Computed values

RPBE predicts that PtCuAl2 (space group Cm) has a density of states within about 0.2 eV of the Fermi energy of 0.260 states/eV per atom and an average Fermi velocity of 7.763 10⁵ m/s. PBE+D3(BJ) gives monoclinic VPtS2Se2 (space group C2/m) (under uniaxial strain of +3% in the [001] direction) a V/N of 18.9 Å3/atom.